Calculated properties

cubic La2O3 (space group Ia-3), interstitial ruthenium atom; HSE06 hybrid DFT; dNN(Ru–O) at q = +5: 1.96 Å; dNN(Ru–O) at q = +4: 1.95 Å; dNN(Ru–O) at q = +3: 2.11 Å; dNN(Ru–O) at q = +2: 2.20 Å; dNN(Ru–O) at q = +1: 2.23 Å; dNN(Ru–O) at q = 0: 2.13 Å
MgAl2O4 spinel (space group Fd-3m), ruthenium substituting for aluminum; HSE06 hybrid DFT; dNN(Ru–O) at q = -1: 2.11 Å; displacement of Ru from the lattice site in charge state -1: 0.00 Å